Simulation summary

Mo3Cd in Pm-3n / GGA-PBEsol / formation energy: 0.32 eV/atom
Mg3Hg4Se7 in R3m, no. 160, R3m order with 43% unlike pairs / HSE / formation energy: -0.78 eV/atom
Cu8AgAu in P2/m, no. 10 / vdW-DF3-opt1 (remark: doubtful: it includes the strain energy of another functional's geometry) / formation energy: 0.07 eV/atom
RuCu3Al in I4mm, no. 107 / WC (remark: doubtful: it includes the strain energy of another functional's geometry) / formation energy: 0.04 eV/atom
Cu2CaGeTe4 in I-42m, no. 121 / r²SCAN / formation energy: -0.47 eV/atom
Co2PtAl4 in R3m, R3m order with 75% unlike pairs / GGA-PBEsol / formation energy: -0.67 eV/atom
fluorite titanium(IV) oxide in Fm-3m, no. 225 / vdW-DF-C09 / formation energy: -3.17 eV/atom; vs observed: TiO2 (phase not stated): formation enthalpy = -218 kcal/mol, or -3.151 eV/atom (291 K, crystalline)
Al5As4Sb in Imm2 / HSE / formation energy: -0.55 eV/atom
YScC3N6 in Cm, no. 8 / BLYP / formation energy: -0.82 eV/atom
ZrFeSb in P63mc, no. 186 / DFT-LDA (remark: doubtful: it includes the strain energy of another functional's geometry) / formation energy: -0.54 eV/atom
Ni2CuGa in P4/mmm, no. 123 / GGA-PBEsol / formation energy: -0.31 eV/atom
Ca2RuBiO6 in Fm-3m / HSE / formation energy: -1.66 eV/atom
Pb2TaO4 in I4/mmm, no. 139 / TM / formation energy: -1.85 eV/atom
HfInSe2 in R-3m, no. 166 / r²SCAN / formation energy: -1.09 eV/atom
Pd2PtC2 in C2, no. 5 / PET-OMat-S (machine-learned potential) / formation energy: 0.75 eV/atom
cubic barium silicide / DFT-LDA / formation energy: -0.43 eV/atom; vs observed: BaSi2 (Pnma): formation enthalpy = -36.6 kcal/mol, or -0.529 eV/atom (298 K)
Mn4Fe2GeSi in P-4m2, no. 115 / GGA-PBEsol (remark: doubtful) / formation energy: -0.32 eV/atom
Ni2PdAuSn2 in P4/nmm, no. 129 / rMS-RPBEl (remark: doubtful: it includes the strain energy of another functional's geometry) / formation energy: -0.23 eV/atom
VNb2Si2C5 in P3m1, no. 156 / PET-OMat-S (machine-learned potential) / formation energy: 0.12 eV/atom
C5H12Te4 in I-4, no. 82 / SCAN (remark: doubtful: it includes the strain energy of another functional's geometry) / formation energy: 0.07 eV/atom
Na2TlPO4 in I-42m, no. 121 / SevenNet-l3i5 (machine-learned potential) / formation energy: -1.96 eV/atom
ScBi2S4 in R-3m, no. 166 / PET-OMat-S (machine-learned potential) (remark: doubtful: it includes the strain energy of another functional's geometry) / formation energy: -0.72 eV/atom
Hf8V in I4/mmm, no. 139 / GGA-PBEsol / formation energy: 0.16 eV/atom
BeCu2SiS4 in Ama2, no. 40 / GGA-PBEsol / formation energy: -0.63 eV/atom
InB4N2As3 in R3m / revTPSS (remark: doubtful: it includes the strain energy of another functional's geometry) / formation energy: 0.16 eV/atom
Ga5AlP2As4 in Pmm2, no. 25 / SCAN / formation energy: -0.43 eV/atom
MgBe2Zn3Te6 in P3m1, no. 156 / GGA-PBEsol / formation energy: -0.41 eV/atom
CCl2F3I in Cmce, no. 64 / r2SCAN+rVV10 / formation energy: -1.15 eV/atom
Ag3BiSe4 in P-43m / SG4 / formation energy: -0.01 eV/atom
CdGe2 in R-3m, no. 166 / r2SCAN-L / formation energy: 0.22 eV/atom
BaBi2In2O7 in R32, no. 155 / r²SCAN / formation energy: -1.70 eV/atom
Cd4HgSTe4 in Cm, no. 8 / PET-OMAD-S (machine-learned potential) / formation energy: -0.36 eV/atom